First-principles data

Crystal & System & Method & Remark & Dissociation energy at 0 K [eV] \\
\hline
gas-phase dissociation PdCpH⁺ (rearranged) → PdH⁺ + Cp & - & ωB97M-V//ωB97X-D3(BJ) & not checked against measurements & 4.13 \\
gas-phase dissociation SnH3(hmds)⁻ → SnH3⁻ + hmds & hmds: bis(trimethylsilyl)amido & ωB97M-V//ωB97X-D3(BJ) & not checked against measurements & 1.67 \\
reaction Cr(CO)$_5$(PH$_3$)⁺(g) → Cr(CO)$_5$⁺(g) + PH$_3$(g) & - & ωB97M-V//ωB97X-D3(BJ) & not checked against measurements; far from the other functionals; the double hybrid and the other functionals disagree; a ground state's spin is unsure & 1.60 \\
gas-phase dissociation Mn(OH)(hfac)⁻ → Mn(hfac) + OH⁻ & hfac: hexafluoroacetylacetonato & ωB97M-V//ωB97X-D3(BJ) & not checked against measurements; spin-contaminated & 4.72 \\
the gas-phase dissociation AsH2(hmds)⁺ → AsH2⁺ + hmds & hmds: bis(trimethylsilyl)amido & ωB97M-V//ωB97X-D3(BJ) & not checked against measurements & 4.42 \\
the gas-phase dissociation LaH(iPr)2⁺ → La(iPr)2⁺ + H & - & ωB97M-V//ωB97X-D3(BJ) & not checked against measurements & 0.93 \\
gas-phase dissociation CoCp(thf)⁺ → CoCp + THF⁺ & thf: tetrahydrofuran & ωB97M-V//ωB97X-D3(BJ) & not checked against measurements & 4.78 \\
gas-phase dissociation SiMe3(hfac)⁺ (in loosely held pieces) → SiMe2(hfac) + CH3⁺ & hfac: hexafluoroacetylacetonato & ωB97M-V//ωB97X-D3(BJ) & not checked against measurements & 2.77 \\
gas-phase dissociation Zr(vinyl)(NMe2)3⁻ → Zr(vinyl)(NMe2)2⁻ + NMe2 & - & ωB97M-V//ωB97X-D3(BJ) & not checked against measurements; the ion is at best metastable & 3.57 \\
gas-phase dissociation SeCl(NHtBu)⁺ → SeCl⁺ + NHtBu & - & ωB97M-V//ωB97X-D3(BJ) & not checked against measurements; the ion is at best metastable & 3.75 \\
the gas-phase dissociation Nb(O)H(OiPr)2⁻ → NbH(OiPr)2⁻ + O & - & ωB97M-V//ωB97X-D3(BJ) & not checked against measurements; a ground state's spin is unsure & 7.90 \\
gas-phase dissociation of LaCl$_2$(NiPr$_2$)⁺ into LaCl$_2$ + rearranged NiPr$_2$⁺ & - & ωB97M-V//ωB97X-D3(BJ) & not checked against measurements & 1.19 \\